PBE gives LuMg3 (space group Pm-3m) a density of states within about 0.2 eV of the Fermi level of 0.789 states/eV per atom, a mean Fermi velocity of 5.262 10⁵ m/s, a shear modulus (Hill average) of 15.27 GPa, a Young's modulus (Hill average) of 40.77 GPa, an elastic constant C11 of 44.88 GPa and an elastic constant C12 of 39.53 GPa.
PBE+D3(BJ) predicts that HfSnSe3Te (space group P3m1) has a density of states within about 0.2 eV of the Fermi level of 0.129 states/eV per atom.
WC gives Ga5P2Bi3 (space group Imm2) (-4.5% biaxial strain in the (100) plane) (remark: doubtful) a density of states within about 0.2 eV of the Fermi level of 0.093 states/eV per atom.
PBEsol predicts that ZrTiN2 (space group P4/mmm) has a density of states within about 0.2 eV of the Fermi level of 0.404 states/eV per atom and a mean Fermi velocity of 7.517 10⁵ m/s.
r²SCAN predicts that WC2 (space group P6_222) has a density of states within about 0.2 eV of the Fermi level of 0.307 states/eV per atom.
r²SCAN gives InPb4Te5 (space group I4/mmm) (remark: doubtful: the k-mesh, or the interpolation on it, may be too coarse) a density of states within about 0.2 eV of the Fermi level of 0.147 states/eV per atom.
LDA predicts that beta-Bi2Pd (-3.6% [110] uniaxial strain) has a density of states within about 0.2 eV of the Fermi level of 0.398 states/eV per atom, a mean Fermi velocity of 9.128 10⁵ m/s and a uniaxial stress, positive in tension of -2.083 GPa.
LDA predicts that B2 NiMn (space group Pm-3m) has a density of states within about 0.2 eV of the Fermi level of 0.914 states/eV per atom, a mean Fermi velocity of 3.226 10⁵ m/s, a spin polarisation near the Fermi level of -45.29 % and a largest spin moment on one atom of 3.182 μB.
rSCAN predicts that B2 NiAl (space group Pm-3m) has a density of states within about 0.2 eV of the Fermi level of 0.396 states/eV per atom and a mean Fermi velocity of 7.299 10⁵ m/s.
PBE gives ordered CdSe0.5Te0.5 (space group R-3m) a density of states within about 0.2 eV of the Fermi level of 0.311 states/eV per atom and a mean Fermi velocity of 4.469 10⁵ m/s.
LDA gives In4PSb3 (space group P3m1) (+0.8% biaxial strain in the (0001) plane) a density of states within about 0.2 eV of the Fermi level of 0.062 states/eV per atom.
PBEsol predicts that ordered Sn0.5Si1.5GeC (space group Pm) (under biaxial strain of +1.6% in the (010) plane, other dimensions fixed) has a density of states within about 0.2 eV of the Fermi level of 0.076 states/eV per atom, an energy relative to the unstrained cell of 7.347 meV/atom and a mean in-plane stress, positive in tension of 4.378 GPa.
PBE+D4 gives AgZn3 (space group P-6m2) (under biaxial strain of +3.6% in the (0001) plane, other dimensions fixed) (remark: doubtful) a density of states within about 0.2 eV of the Fermi level of 0.235 states/eV per atom, a mean Fermi velocity of 11.45 10⁵ m/s and an energy relative to the unstrained cell of 21.58 meV/atom.
SCAN gives PtNiO2 (space group R-3m) (remark: not the ground state) a density of states within about 0.2 eV of the Fermi level of 0.400 states/eV per atom, a spin polarisation near the Fermi level of 69.70 % and a largest spin moment on one atom of 1.169 μB.
PBE+D3(BJ)-ATM gives dhcp Al (initially P63/mmc) a density of states within about 0.2 eV of the Fermi level of 0.397 states/eV per atom, a mean Fermi velocity of 13.05 10⁵ m/s, a shear modulus (Hill average) of 34.00 GPa, a Young's modulus (Hill average) of 90.03 GPa, an elastic constant C11 of 136.0 GPa and an elastic constant C12 of 61.63 GPa. Experiment gives Al (face-centered cubic, Fm-3m) a Young's modulus of 71 GPa. Experiment gives Al (fcc, Fm-3m) a shear modulus of 25 GPa (298 K).
AM05 gives Ca3Pb (space group Pm-3m) (+0.8% [001] uniaxial strain) (remark: doubtful) a density of states within about 0.2 eV of the Fermi level of 0.295 states/eV per atom.
PBE gives SnReSe4 (space group P3m1) a density of states within about 0.2 eV of the Fermi level of 0.494 states/eV per atom, a spin polarisation near the Fermi level of 56.80 % and a largest spin moment on one atom of 1.036 μB.
r²SCAN gives Ru3Si2 (space group P-6m2) (in the Ru3Ge2 lattice) a density of states within about 0.2 eV of the Fermi level of 1.024 states/eV per atom.
PBE gives TaNb2N3 (space group Amm2) (+1.5% [010] uniaxial strain) a density of states within about 0.2 eV of the Fermi level of 0.088 states/eV per atom.
PBEsol predicts that ZrTaC2 (space group P4/mmm) has a density of states within about 0.2 eV of the Fermi level of 0.283 states/eV per atom, a mean Fermi velocity of 7.419 10⁵ m/s, a Drude plasma energy (mean over directions) of 6.347 eV, a Drude plasma energy (in the basal plane) of 6.240 eV, a Drude plasma energy (along c) of 6.556 eV and a resistivity times mean free path, ρλ (mean over directions) of 9.861 10⁻¹⁶ Ω m².
r²SCAN gives Ba2NiWSe6 (space group Fm-3m) a density of states within about 0.2 eV of the Fermi level of 0.601 states/eV per atom.
PBEsol gives Co3Fe (space group C2/m) (under biaxial strain of +2.4% in the (001) plane, other dimensions fixed) a density of states within about 0.2 eV of the Fermi level of 0.958 states/eV per atom, a mean Fermi velocity of 2.972 10⁵ m/s, a spin polarisation near the Fermi level of -66.83 %, a largest spin moment on one atom of 2.545 μB and a mean in-plane stress, positive in tension of 10.59 GPa.
PBEsol gives MnFeCoPd (space group Amm2) a density of states within about 0.2 eV of the Fermi level of 0.905 states/eV per atom, a spin polarisation near the Fermi level of -62.62 % and a largest spin moment on one atom of 3.544 μB.
PBE+D3 predicts that GaSbSeTe2 (space group Imm2) (+0.5% [001] uniaxial strain) (remark: doubtful) has a density of states within about 0.2 eV of the Fermi level of 0.343 states/eV per atom.